Calculated properties

1. In2Hf3S6 [P-31m], (0001) surface: r²SCAN surface energy per unit area 0.10 J/m²
2. CsPb [I41/acd], (101) surface: r²SCAN+rVV10 surface energy per unit area 0.30 J/m²
3. Al₂TeS₄ [I4/m]: HSE06 computed minimum vertical gap between the valence and conduction bands 2.93 eV
4. Ni₂InSb (11-22) surface [P-6m2]: r²SCAN r2SCAN molecular adsorption energy of H₂ -0.36 eV
5. Zr₃TiO (211) surface [Pm-3m]: r²SCAN+rVV10 surface energy per unit area 2.17 J/m²
6. ThP₂O₇ [P2₁]: r²SCAN D_calc 3.89 g/cm^3, energy above the lowest-energy combination of other phases 12 meV per atom, cohesive energy per atom 6.23 eV/atom; vs observed: ThP2O7 (α, cubic, Pa-3): density 4.06 g/cm³ (powder)
7. Sc4As3Se [P-3m1]: r²SCAN atomic volume 20.8 Å^3/atom
8. Ca₂₃ZrW₇PoO₄₈ [P-1]: r²SCANh D_calc 5.26 g/cm^3
9. Mg11RuW12O48 [P2]: r²SCAN with spin-orbit coupling r2SCAN spin splitting at the conduction band minimum 68 meV, linear-in-k spin-splitting parameter of the conduction band edge from r²SCAN 0.35 eV Å, r2SCAN Rashba fraction of the CBM spin texture 46 %, single-axis share of the spin texture at the conduction band minimum in r²SCAN 100 %, r2SCAN overall share of conduction-band-edge spins along a single axis 100 %, ΔE_valley (VBM, r2SCAN) 0.000 meV
10. Ca3Mn2(CN2)5 [C2/m]: r²SCAN+rVV10 conduction-band density of states effective mass 2.31 m₀, valence-band DOS effective mass 5.17 m₀, smallest splitting between the lowest and next conduction bands near the conduction band minimum 0.10 eV, electron effective mass in the lightest direction 0.92 m₀, energy separation between the CBM and the opposite-spin conduction band edge 0.00 eV, vertical energy gap from the conduction band edge to the next band up 0.19 eV
11. BaSrGe [Pnma]: r²SCAN magnetic moment per atom 0.00 μB per atom
12. C11b NbSi₂ (101) surface: r²SCAN surface energy per unit area 2.02 J/m²
13. Li₃Sn₇Te₁₀ [P4/mmm]: r²SCAN magnetic moment per atom 0.00 μB per atom
14. HfAs₂O₅ [Pbcn]: HSE06 computed minimum vertical gap between the valence and conduction bands 4.07 eV, bandgap calculated with spin–orbit coupling (SOC) 4.04 eV
15. Zr₇SnO₁₆ [P-1]: HSE06 bandgap calculated with spin–orbit coupling (SOC) 4.82 eV
16. Fe2W2MoO12 [P21/c]: r²SCAN+U atomic volume 16.5 Å^3/atom
17. ThRuZnH2 [P63/mmc], (11-24) surface: PBEsol surface energy per unit area 1.20 J/m²
18. TlGa₃(BO₃)₄ [P2/c]: r²SCAN+rVV10 vertical energy gap from the conduction band edge to the next band up 1.56 eV, smallest separation ΔE_min to the next band for near-edge hole states 0.17 eV, lowest hole effective mass in any crystal direction 1.28 m₀, highest hole effective mass in any crystal direction 4.35 m₀, splitting between the spin-up and spin-down valence band maxima 0.00 eV, splitting between the top two valence bands at the VBM 0.29 eV
19. HfNi12In2Ga13 [I-4m2]: r²SCAN+rVV10 shear modulus μ 46 GPa, modulus of elasticity 125 GPa
20. beta-MoSi2 [P6222]: r²SCAN ΔH_f -0.44 eV/atom; vs observed: MoSi2 (tetragonal, I4/mmm): formation enthalpy -131.8 kJ/mol (298 K)
21. Nb₂₀Co₃Pt₆Al [P2/m]: r²SCAN bulk elastic modulus 209 GPa
22. CaRhH₃ [Pm-3m]: r²SCAN atomic volume 9.6 Å^3/atom
23. Sr7Nb2O12 [P2/c]: MS2 D_calc 5.07 g/cm^3
24. LaPd2Ge [Pnma]: r²SCAN shear modulus μ 30 GPa, modulus of elasticity 83 GPa